Ba<sub>2</sub>N<sub>3</sub>Nb (space group Cmce) by r²SCAN shifted to the HSE06 gap => direct optical absorption onset E<sub>onset</sub> at 1 μm⁻¹ 3.07 eV, calculated blueshift of the absorption onset from the bandgap 0.16 eV, direct optical absorption onset E<sub>onset</sub> at 10 μm⁻¹ 3.38 eV, α<sub>direct</sub> at λ = 589 nm 0.00 per μm, ideal solar cell efficiency η (thickness L = 0.5 μm, direct absorption) 4.6 %
RbSbO2 (space group C2/c) by r²SCAN shifted to the HSE06 gap => direct optical absorption onset E<sub>onset</sub> at 1 μm⁻¹ 3.46 eV, calculated blueshift of the absorption onset from the bandgap 0.25 eV, direct optical absorption onset E<sub>onset</sub> at 10 μm⁻¹ 4.53 eV, α<sub>direct</sub> at λ = 589 nm 0.00 per μm, ideal solar cell efficiency η (thickness L = 0.5 μm, direct absorption) 1.5 %
CsS<sub>4</sub>SiY (space group P2<sub>1</sub>) by r²SCAN+rVV10 shifted to the HSE06 gap => direct optical absorption onset E<sub>onset</sub> at 1 μm⁻¹ 4.17 eV, calculated blueshift of the absorption onset from the bandgap 0.26 eV, direct optical absorption onset E<sub>onset</sub> at 10 μm⁻¹ 4.54 eV, α<sub>direct</sub> at λ = 589 nm 0.00 per μm, ideal solar cell efficiency η (thickness L = 0.5 μm, direct absorption) 0.0 %
Hf<sub>2</sub>K<sub>2</sub>O<sub>5</sub> (space group Pnna) by r²SCAN shifted to the HSE06 gap => direct optical absorption onset E<sub>onset</sub> at 1 μm⁻¹ 6.31 eV, calculated blueshift of the absorption onset from the bandgap 0.17 eV, direct optical absorption onset E<sub>onset</sub> at 10 μm⁻¹ 6.64 eV, α<sub>direct</sub> at λ = 589 nm 0.00 per μm, ideal solar cell efficiency η (thickness L = 0.5 μm, direct absorption) 0.0 %
Bi2ScInO6 (space group R3) by r²SCAN shifted to the HSE06 gap + SOC => direct optical absorption onset E<sub>onset</sub> at 1 μm⁻¹ 3.97 eV, calculated blueshift of the absorption onset from the bandgap 0.21 eV, direct optical absorption onset E<sub>onset</sub> at 10 μm⁻¹ 4.01 eV, α<sub>direct</sub> at λ = 589 nm 0.00 per μm, ideal solar cell efficiency η (thickness L = 0.5 μm, direct absorption) 0.0 %
La<sub>3</sub>NbO<sub>7</sub> (space group Cmcm) by r²SCAN shifted to the HSE06 gap => direct optical absorption onset E<sub>onset</sub> at 1 μm⁻¹ 4.64 eV, calculated blueshift of the absorption onset from the bandgap 0.29 eV, direct optical absorption onset E<sub>onset</sub> at 10 μm⁻¹ 4.80 eV, α<sub>direct</sub> at λ = 589 nm 0.00 per μm, ideal solar cell efficiency η (thickness L = 0.5 μm, direct absorption) 0.0 %
LiNa<sub>3</sub>Se<sub>6</sub>Th<sub>2</sub> (space group C2/m) by r²SCAN+rVV10 shifted to the HSE06 gap => direct optical absorption onset E<sub>onset</sub> at 1 μm⁻¹ 3.43 eV, calculated blueshift of the absorption onset from the bandgap 0.32 eV, direct optical absorption onset E<sub>onset</sub> at 10 μm⁻¹ 3.68 eV, α<sub>direct</sub> at λ = 589 nm 0.00 per μm, ideal solar cell efficiency η (thickness L = 0.5 μm, direct absorption) 1.6 %
CoK<sub>3</sub>O<sub>3</sub> (space group P6<sub>3</sub>/m) by r²SCAN+U shifted to the HSE06 gap => direct optical absorption onset E<sub>onset</sub> at 1 μm⁻¹ 3.63 eV, calculated blueshift of the absorption onset from the bandgap 0.04 eV, direct optical absorption onset E<sub>onset</sub> at 10 μm⁻¹ 4.64 eV, α<sub>direct</sub> at λ = 589 nm 0.00 per μm, ideal solar cell efficiency η (thickness L = 0.5 μm, direct absorption) 0.7 %
O<sub>8</sub>PtS<sub>2</sub>Tl (space group C2/m) by r²SCAN shifted to the HSE06 gap => direct optical absorption onset E<sub>onset</sub> at 1 μm⁻¹ 2.92 eV, calculated blueshift of the absorption onset from the bandgap 0.15 eV, direct optical absorption onset E<sub>onset</sub> at 10 μm⁻¹ 2.96 eV, α<sub>direct</sub> at λ = 589 nm 0.00 per μm, ideal solar cell efficiency η (thickness L = 0.5 μm, direct absorption) 4.4 %
C20H12N6O2 (space group P21/c) by r²SCAN+rVV10 shifted to the HSE06 gap => direct optical absorption onset E<sub>onset</sub> at 1 μm⁻¹ 3.13 eV, calculated blueshift of the absorption onset from the bandgap 0.01 eV, direct optical absorption onset E<sub>onset</sub> at 10 μm⁻¹ 3.16 eV, α<sub>direct</sub> at λ = 589 nm 0.00 per μm, ideal solar cell efficiency η (thickness L = 0.5 μm, direct absorption) 3.2 %
C16H12BF4FeNO2 (space group P-1) by r²SCAN+rVV10 shifted to the HSE06 gap => direct optical absorption onset E<sub>onset</sub> at 1 μm⁻¹ 3.95 eV, calculated blueshift of the absorption onset from the bandgap 0.19 eV, direct optical absorption onset E<sub>onset</sub> at 10 μm⁻¹ 3.99 eV, α<sub>direct</sub> at λ = 589 nm 0.00 per μm, ideal solar cell efficiency η (thickness L = 0.5 μm, direct absorption) 0.1 %
Na2MgHf2S6 (space group C2/m) by r²SCAN shifted to the HSE06 gap => direct optical absorption onset E<sub>onset</sub> at 1 μm⁻¹ 3.41 eV, calculated blueshift of the absorption onset from the bandgap 0.75 eV, direct optical absorption onset E<sub>onset</sub> at 10 μm⁻¹ 3.58 eV, α<sub>direct</sub> at λ = 589 nm 0.00 per μm, ideal solar cell efficiency η (thickness L = 0.5 μm, direct absorption) 1.5 %
Br<sub>6</sub>CsHoIn<sub>2</sub> (space group R3) by r²SCAN+rVV10 shifted to the HSE06 gap (remark: 4f levels left out) => direct optical absorption onset E<sub>onset</sub> at 1 μm⁻¹ 4.08 eV, calculated blueshift of the absorption onset from the bandgap 0.23 eV, direct optical absorption onset E<sub>onset</sub> at 10 μm⁻¹ 4.08 eV, α<sub>direct</sub> at λ = 589 nm 0.00 per μm, ideal solar cell efficiency η (thickness L = 0.5 μm, direct absorption) 0.0 %
La<sub>2</sub>O<sub>9</sub>Se<sub>3</sub> (space group Pnma) by r²SCAN shifted to the HSE06 gap => direct optical absorption onset E<sub>onset</sub> at 1 μm⁻¹ 5.34 eV, calculated blueshift of the absorption onset from the bandgap 0.29 eV, direct optical absorption onset E<sub>onset</sub> at 10 μm⁻¹ 5.70 eV, α<sub>direct</sub> at λ = 589 nm 0.00 per μm, ideal solar cell efficiency η (thickness L = 0.5 μm, direct absorption) 0.0 %
Y4O4S3 (space group Amm2) by r²SCAN shifted to the HSE06 gap => direct optical absorption onset E<sub>onset</sub> at 1 μm⁻¹ 3.71 eV, calculated blueshift of the absorption onset from the bandgap 0.62 eV, direct optical absorption onset E<sub>onset</sub> at 10 μm⁻¹ 3.78 eV, α<sub>direct</sub> at λ = 589 nm 0.00 per μm, ideal solar cell efficiency η (thickness L = 0.5 μm, direct absorption) 0.5 %
RbFeF4 (space group Pbcm) by r²SCAN+U shifted to the HSE06 gap => direct optical absorption onset E<sub>onset</sub> at 1 μm⁻¹ 5.08 eV, calculated blueshift of the absorption onset from the bandgap 0.20 eV, direct optical absorption onset E<sub>onset</sub> at 10 μm⁻¹ 5.68 eV, α<sub>direct</sub> at λ = 589 nm 0.00 per μm, ideal solar cell efficiency η (thickness L = 0.5 μm, direct absorption) 0.0 %
SrCm2O4 (space group Cmcm) by r²SCAN shifted to the HSE06 gap => direct optical absorption onset E<sub>onset</sub> at 1 μm⁻¹ 3.80 eV, calculated blueshift of the absorption onset from the bandgap 0.11 eV, direct optical absorption onset E<sub>onset</sub> at 10 μm⁻¹ 4.21 eV, α<sub>direct</sub> at λ = 589 nm 0.00 per μm, ideal solar cell efficiency η (thickness L = 0.5 μm, direct absorption) 0.3 %
Pb3Zn3PoO6(PO4)2 (space group P321) by r²SCAN shifted to the HSE06 gap => direct optical absorption onset E<sub>onset</sub> at 1 μm⁻¹ 3.60 eV, calculated blueshift of the absorption onset from the bandgap 0.09 eV, direct optical absorption onset E<sub>onset</sub> at 10 μm⁻¹ 3.70 eV, α<sub>direct</sub> at λ = 589 nm 0.00 per μm, ideal solar cell efficiency η (thickness L = 0.5 μm, direct absorption) 0.9 %
NbO<sub>5</sub>Ta (space group Cc) by r²SCAN shifted to the HSE06 gap => direct optical absorption onset E<sub>onset</sub> at 1 μm⁻¹ 4.44 eV, calculated blueshift of the absorption onset from the bandgap 0.13 eV, direct optical absorption onset E<sub>onset</sub> at 10 μm⁻¹ 4.82 eV, α<sub>direct</sub> at λ = 589 nm 0.00 per μm, ideal solar cell efficiency η (thickness L = 0.5 μm, direct absorption) 0.0 %
C7H8O3 (space group P-1) by r²SCAN+rVV10 shifted to the HSE06 gap => direct optical absorption onset E<sub>onset</sub> at 1 μm⁻¹ 4.18 eV, calculated blueshift of the absorption onset from the bandgap 0.02 eV, direct optical absorption onset E<sub>onset</sub> at 10 μm⁻¹ 4.20 eV, α<sub>direct</sub> at λ = 589 nm 0.00 per μm, ideal solar cell efficiency η (thickness L = 0.5 μm, direct absorption) 0.0 %
Mg<sub>2</sub>Rb<sub>2</sub>S<sub>3</sub> (space group C2/m) by r²SCAN+rVV10 shifted to the HSE06 gap => direct optical absorption onset E<sub>onset</sub> at 1 μm⁻¹ 4.18 eV, calculated blueshift of the absorption onset from the bandgap 0.80 eV, direct optical absorption onset E<sub>onset</sub> at 10 μm⁻¹ 4.84 eV, α<sub>direct</sub> at λ = 589 nm 0.00 per μm, ideal solar cell efficiency η (thickness L = 0.5 μm, direct absorption) 0.5 %
MnO<sub>3</sub>Se (space group Pnma) by r²SCAN+U shifted to the HSE06 gap => direct optical absorption onset E<sub>onset</sub> at 1 μm⁻¹ 4.89 eV, calculated blueshift of the absorption onset from the bandgap 0.18 eV, direct optical absorption onset E<sub>onset</sub> at 10 μm⁻¹ 5.17 eV, α<sub>direct</sub> at λ = 589 nm 0.00 per μm, ideal solar cell efficiency η (thickness L = 0.5 μm, direct absorption) 0.0 %
Cs2Sr3I8 (space group C2/m) by r²SCAN+rVV10 shifted to the HSE06 gap => direct optical absorption onset E<sub>onset</sub> at 1 μm⁻¹ 5.15 eV, calculated blueshift of the absorption onset from the bandgap 0.12 eV, direct optical absorption onset E<sub>onset</sub> at 10 μm⁻¹ 5.55 eV, α<sub>direct</sub> at λ = 589 nm 0.00 per μm, ideal solar cell efficiency η (thickness L = 0.5 μm, direct absorption) 0.0 %
Mn2Sb3O5I3 (space group P-1) by r²SCAN+U+rVV10 shifted to the HSE06 gap => direct optical absorption onset E<sub>onset</sub> at 1 μm⁻¹ 3.07 eV, calculated blueshift of the absorption onset from the bandgap 0.30 eV, direct optical absorption onset E<sub>onset</sub> at 10 μm⁻¹ 3.34 eV, α<sub>direct</sub> at λ = 589 nm 0.00 per μm, ideal solar cell efficiency η (thickness L = 0.5 μm, direct absorption) 4.9 %